First-principles data

| Formula | Symmetry | System | Theory | Result |
|---|---|---|---|---|
| ZrV2Ru3 | P4/mmm | - | r2SCAN | lattice parameter a 2.984 Å; lattice parameter c 9.966 Å; volumetric mass density 9.285 g/cm3; mean nearest-neighbor separation 2.600 Å; minimum nearest-neighbour distance 2.505 Å |
| Sb1 Sc1 Te3 | Pnma | Y incorporated on the Sc sublattice (YSc), 12.5% Y | r2SCAN | lattice parameter a 10.70 Å; lattice parameter b 4.234 Å; lattice parameter c 15.03 Å; mean distance between the dopant and its 6 nearest neighbours 3.060 Å; relative change in volume per atom 1.134 % |
| Fe1 Mn3 S6 | R-3 | Ti incorporated on the Mn sublattice (TiMn) (site 1 of 2), 1 in 9 | r2SCAN | lattice parameter a 6.064 Å; lattice parameter c 16.75 Å; mean distance between the dopant and its 6 nearest neighbours 2.433 Å; relative change in volume per atom 0.327 % |
| Mg3Y3Rh2Zn | P31m | Lu substituting for Y, 1 in 9 | r2SCAN | lattice parameter a 7.365 Å; lattice parameter c 4.025 Å; mean distance between the dopant and its 11 nearest neighbours 3.138 Å; relative change in volume per atom -0.573 % |
| Ni6 S2 Si1 | I4mm | - | r2SCAN | lattice parameter a 3.483 Å; lattice parameter c 17.71 Å; volumetric mass density 6.870 g/cm3; mean nearest-neighbor separation 2.261 Å; minimum nearest-neighbour distance 2.118 Å |
| Sb1 Te1 | P-3m1 | S incorporated on the Te sublattice (STe) (site 2 of 3), 1 in 24 | rev-vdW-DF2 | lattice parameter a 4.323 Å; lattice parameter c 23.74 Å; mean distance between the dopant and its 6 nearest neighbours 3.039 Å; relative change in volume per atom -0.910 % |
| WSi7C8 | Pm | - | r2SCAN | lattice parameter a 5.423 Å; lattice parameter b 3.068 Å; lattice parameter c 10.31 Å |
| beta′-Mg9Si5 | - | Ni incorporated on the Si sublattice (NiSi) (site 2 of 3), 1 in 10 | r2SCAN | lattice parameter a 7.107 Å; lattice parameter c 12.26 Å; mean distance between the dopant and its 7 nearest neighbours 2.630 Å; relative change in volume per atom -1.211 % |
| Bi1 K1 S1 Te1 | R3m | - | r2SCAN | lattice parameter a 4.339 Å; lattice parameter c 23.52 Å |
| Sn3 Ti5 | P6_3/mcm | Y incorporated on the Ti sublattice (YTi) (15-fold site), 1 in 20 | r2SCAN | lattice parameter a 8.061 Å; lattice parameter c 5.466 Å; mean distance between the dopant and its 15 nearest neighbours 3.296 Å; relative change in volume per atom 2.039 % |
| Fe2 Ni9 Zn1 | P4/mmm | - | PBEsol | lattice parameter a 3.499 Å; lattice parameter c 10.46 Å |
| Cs4RhO4 | C2/m | - | r2SCAN | lattice parameter a 10.38 Å; lattice parameter b 6.720 Å; lattice parameter c 6.685 Å; volumetric mass density 5.245 g/cm3; mean nearest-neighbor separation 2.381 Å; angle β between the conventional lattice vectors a and c 108.4 degrees |